Crystal	Space group	System	Theory	Remark	Result
DyAl3C3	P63/mmc	neutral C vacancy (5-fold site), 42-atom cell	DFT (PBEsol)	-	N(E) within ~0.4 eV of EF 0.687 states/eV per atom; spin polarisation near the Fermi level -88.67 %; net magnetic moment of the simulation cell (spin only) 28.79 μ_B; highest spin moment of any atom 4.751 μ_B
Mg4Co	C2/c	Ni_Co center, sublattice concentration 1/6	WC	-	N(E) within ~0.4 eV of EF 0.549 states/eV per atom; spin polarisation near the Fermi level -30.03 %; net magnetic moment of the simulation cell (spin only) 4.375 μ_B; highest spin moment of any atom 1.054 μ_B
TiSe	P-6m2	(11-20) surface, 11.8 Å film	hybrid DFT (HSE06)	doubtful: it includes the strain energy of another functional's geometry	surface energy σ 1.25 J/m²
TiMoGe4	C2/m	Sc_Ti center, sublattice concentration 1/6	DFT (r2SCAN)	-	substitution energy 0.22 eV
MnCo2Ge	Cmmm	-	PET-OMat-S (machine-learned potential)	-	volume 11.9 Å^3/atom
La2PdAl6	-	film, in (10-10) orientation,, thickness: approx. 10 Å, indexing: ordered cell, substitution: Zn for outermost Al	optB88-vdW	-	work function φ 2.49 eV
(11-20)-oriented RbAlPH surface	P6_3mc	film thickness 7.9 Å	DFT (r2SCAN)	-	surface energy σ 0.52 J/m²
L12 TaCo3	Pm-3m	W substituting for Ta, 25% W	PBEsol+DMFT	-	largest paramagnetic-state d-shell local moment at long times 0.208 μ_B; largest instantaneous d-electron local moment 1.440 μ_B
Ba2PtCuZn6	R-3m	-	PET-OMat-S (machine-learned potential)	-	lowest q = 0 optical phonon frequency ν_opt (minus sign if imaginary) 45.45 1/cm
V5GaB2	I4/mcm	H_i⁰ center, 32 atoms per supercell	hybrid DFT (HSE06)	-	N(E) within ~0.4 eV of EF 0.358 states/eV per atom
Sc3ZrSn2N2	P3m1	v_N⁰ center (next to 3 Sc and 3 Zr), vs. pure elements, 32 atoms/cell	DFT-LDA	doubtful: it includes the strain energy of another functional's geometry	E_form 5.29 eV
La14YAl	P4/mmm	neutral La vacancy (site 3 of 5), 32-atom cell, from the pure elements	r2SCAN+rVV10+SOC	-	E_form 1.51 eV
(001)-oriented Hf2Ta3 surface	C2/m	film thickness 8.7 Å	DFT (r2SCAN)	-	surface energy σ 2.24 J/m²
RuCl2Br	Cc	v_Ru⁰ center, vs. pure elements, 32 atoms/cell	vdW-DF-cx	doubtful: it includes the strain energy of another functional's geometry	E_form 1.48 eV
Sc3AgIn2	P-3m1	-	hybrid DFT (HSE06)	-	N(E) within ~0.4 eV of EF 0.518 states/eV per atom
MnFe2Si	Fm-3m	V substituting for Fe, 1 in 16	DFT (r2SCAN)	doubtful	net magnetic moment of the simulation cell (spin only) 21 μ_B; highest spin moment of any atom 2.849 μ_B
HfMn5O6	P-6	-	SOGGA11	not the ground state	ΔHf -1.28 eV/atom
Lu3NiGa2In2Ge	Amm2	-	PET-OMat-S (machine-learned potential)	-	polycrystalline transverse sound velocity 2.301 km/s; Debye temperature (elastic) 279.0 K
PbMn2Cl6	P-31m	-	HSE12s	-	magnetic moment 1.11 μ_B/atom
Fe2Pt4Ni5	C2/m	neutral Pt vacancy (next to 1 Fe, 7 Ni and 4 Pt), 33-atom cell	DFT (PBEsol)	-	N(E) within ~0.4 eV of EF 1.104 states/eV per atom; spin polarisation near the Fermi level -38.29 %; net magnetic moment of the simulation cell (spin only) 30.51 μ_B; highest spin moment of any atom 3.024 μ_B
ordered GaP0.5As0.5	P2_1/m	v_As⁰ center, vs. pure elements, 32 atoms/cell	r2SCAN+D3(BJ)-ATM+SOC	doubtful: it includes the strain energy of another functional's geometry	E_form 2.86 eV
IrCoNi2Al4	R-3m	Ru substituting for Ir, 1 in 4	r2SCAN+rVV10	-	N(E) within ~0.4 eV of EF 0.313 states/eV per atom; spin polarisation near the Fermi level -9.69 %; net magnetic moment of the simulation cell (spin only) 8.044 μ_B; highest spin moment of any atom 1.263 μ_B
RbCdIrCl6	P312	-	DFT (PBEsol)	-	volume 29.3 Å^3/atom
TiHg	P4/mmm	-	WC	doubtful	magnetic moment 0.36 μ_B/atom